Computed values

When O_N (next to 6 Ta) in Ta2NbCN2 [P3m1, no. 156] (sublattice concentration 1/8) is calculated with r2SCAN meta-GGA, the a-axis lattice constant is 2.973 angstrom, the cell parameter along the c axis is 8.646 angstrom, the mean dopant-site bond length (CN = 6) is 2.276 angstrom and the ΔV/V (per-atom volumes) is 0.173 %.